Computed values

We ran r2SCAN on palladium diphosphide (PdP2) (space group No. 15) and found that its hole effective mass at 29° from the c* axis is 0.39 m_e, its hole effective mass along b is 0.66 m_e and its mh at 29° to [100] is 7.3 m_e. When silver orthotellurate (Ag6TeO6) (space group No. 148) is calculated with r2SCAN, the in-plane (ab) hole effective mass is 1.6 m_e and the m*h,∥c is 2.5 m_e. When NaTl3Cl6 (space group No. 14) is calculated with r²SCAN+rVV10, the hole effective mass at 3° from the c* axis is 1.4 m_e, the hole effective mass along b is 2.8 m_e and the mh at 3° to [100] is 5.6 m_e. When C4H10Cl4NbS2 (space group No. 4) is calculated with r²SCAN+rVV10, the m*h,∥c is 13 m_e. When Rb3Na2I3Cl2 (space group No. 139) is calculated with r²SCAN+rVV10, the in-plane (ab) hole effective mass is 1.9 m_e and the m*h,∥c is 45 m_e. We ran r2SCAN on NaCu2O2 (space group No. 62) and found that its hole effective mass along b is 1.3 m_e and its hole eff. mass (a direction) is 2.3 m_e. We ran r²SCAN+rVV10 on RbAs (space group No. 19) and found that its hole eff. mass (a direction) is 0.41 m_e, its hole effective mass along b is 3.7 m_e and its m*h,∥c is 22 m_e. When Rb2NbPdS4 (space group No. 70) is calculated with r²SCAN+rVV10, the hole eff. mass (a direction) is 2.5 m_e, the m*h,∥c is 2.7 m_e and the hole effective mass along b is 6.6 m_e. We ran r2SCAN on K2Li2SrF7 (space group No. 12) and found that its valence-band hole effective mass at an angle of 21° to c is 5.9 m_e, its hole effective mass along b is 6.7 m_e and its hole effective mass along a direction 18° from [101] is 15 m_e. We ran r2SCAN on silver(I) selenite (Ag2SeO3) (space group No. 14) and found that its mh at 3° to [100] is 2.2 m_e, its hole effective mass along b is 4.9 m_e and its hole effective mass at 3° from the c* axis is 8.5 m_e. We ran r2SCAN on Na3Pb2NbS6 (space group No. 12) and found that its hole eff. mass (a direction) is 0.19 m_e, its hole effective mass along b is 0.24 m_e and its hole effective mass perpendicular to the ab plane is 3.0 m_e. We ran r²SCAN+rVV10 on Ca2SI2 (space group R-3m) and found that its in-plane (ab) hole effective mass is 0.81 m_e and its m*h,∥c is 2.4 m_e. We ran r2SCAN on Ca5VN5 (space group No. 57) and found that its m*h,∥c is 1.8 m_e, its hole effective mass along b is 2.5 m_e and its hole eff. mass (a direction) is 20 m_e. We ran r²SCAN+rVV10 on C22H24N4O4Zn (space group P-1) and found that its effective hole mass mh parallel to [110] is 3.3 m_e and its hole effective mass along a direction 21° from [1−11] is 10 m_e. When Zn2InSbO6 (space group No. 15) is calculated with r2SCAN, the hole effective mass along b is 1.4 m_e, the hole effective mass at 3° from the c* axis is 3.5 m_e and the mh at 3° to [100] is 8.8 m_e. We ran r²SCAN+rVV10 on C10H16N2O4 (space group No. 14) and found that its mh at 2° to [100] is 19 m_e and its hole effective mass along b is 39 m_e. When yttrium(III) chloride (YCl3) (space group No. 12) is calculated with r²SCAN+rVV10, the hole effective mass perpendicular to the ab plane is 0.94 m_e, the hole eff. mass (a direction) is 4.6 m_e and the hole effective mass along b is 5.6 m_e. When Sr4SbAsBr2 (space group No. 10) is calculated with r²SCAN+rVV10, the hole effective mass along b is 0.37 m_e, the hole effective mass along a direction 9° from [101] is 4.0 m_e and the hole effective mass along a direction 7° from [10−1] is 12 m_e. When CeCdV2O8 (space group No. 119) is calculated with r2SCAN, the in-plane (ab) hole effective mass is 4.0 m_e and the m*h,∥c is 7.5 m_e. When TlHgBr2F (space group No. 11) is calculated with r²SCAN+rVV10, the valence-band hole effective mass at an angle of 5° to c is 1.5 m_e, the hole effective mass along b is 2.3 m_e and the hole effective mass at 5° from the normal to the bc plane is 4.7 m_e. We ran r2SCAN on CsAuF3 (space group C2/m) and found that its m*h,∥c is 0.94 m_e, its hole effective mass along b is 1.1 m_e and its hole effective mass perpendicular to the bc plane is 5.3 m_e. We ran r²SCAN+rVV10 on RbAgNpCl6 (space group No. 163) and found that its in-plane (ab) hole effective mass is 6.6 m_e and its m*h,∥c is 41 m_e. When NiP2TeO9 (space group No. 62) is calculated with r²SCAN+U, the hole effective mass along b is 8.0 m_e and the m*h,∥c is 34 m_e. When Bi3InO6 (space group No. 148) is calculated with r2SCAN, the in-plane (ab) hole effective mass is 2.8 m_e and the m*h,∥c is 7.2 m_e. We ran r2SCAN on ZnGeO3 (space group Pnma) and found that its m*h,∥c is 1.8 m_e, its hole effective mass along b is 5.1 m_e and its hole eff. mass (a direction) is 5.1 m_e. We ran r2SCAN on KGeNbO5 (space group C2/c) and found that its hole effective mass at 14° from the normal to the bc plane is 2.8 m_e, its valence-band hole effective mass at an angle of 14° to c is 3.6 m_e and its hole effective mass along b is 9.2 m_e. When Cs2Nd2PaSe6 (space group C2/m) is calculated with r²SCAN+rVV10, the hole eff. mass (a direction) is 41 m_e. When Rb2ScSi4O10F (space group No. 11) is calculated with r2SCAN, the hole effective mass along b is 30 m_e, the hole effective mass at 13° from the c* axis is 33 m_e and the mh at 13° to [100] is 46 m_e. We ran r2SCAN on CaPb(CO3)2 (space group No. 148) and found that its in-plane (ab) hole effective mass is 3.7 m_e and its m*h,∥c is 22 m_e. When TlYP2S6 (space group No. 4) is calculated with r2SCAN, the mh at 3° to [100] is 0.60 m_e, the hole effective mass along b is 3.7 m_e and the hole effective mass at 3° from the c* axis is 12 m_e. When SrCaF4 (space group P4/mmm) is calculated with r2SCAN, the in-plane (ab) hole effective mass is 2.7 m_e and the m*h,∥c is 4.2 m_e. We ran r²SCAN+rVV10 on Na3SmBr6 (space group No. 148) and found that its in-plane (ab) hole effective mass is 3.6 m_e and its m*h,∥c is 5.1 m_e.